Computed values

AlBN$_2$ (space group Pmm2, no. 25)
functional: HSE06
calculated smallest direct gap: 4.273 eV

V2ReAl (space group P42/mmc)
functional: LDA
volume: 13.3 Å³/atom

Pt$_2$Se$_3$TaTe$_3$ (space group Cm, no. 8), at 4 GPa
functional: HSE06
calculated band gap: 0.00 eV

HfIn$_2$Se$_3$ (space group P2$_1$/m, no. 11)
functional: rev-vdW-DF2
volume: 27.3 Å³/atom

NbRh$_6$Ta (space group P4/mmm, no. 123), -4.5% biaxial strain in the (001) plane
functional: MS1
reflectance at 589 nm: 61.16 %
extinction coefficient at 589 nm: 3.862
refractive index at 193 nm: 0.900
extinction coefficient at 193 nm: 2.641

Mg5Ni3O8 (space group R-3m), spins parallel
functional: r²SCAN
magnetic moment: 0.38 μB/atom

Co$_2$NiPt (space group Pmmm, no. 47)
functional: SOGGA
calculated band gap: 0.00 eV

GaRu$_2$W (space group P4/mmm, no. 123)
functional: GGA-PBEsol
formation energy: -0.20 eV/atom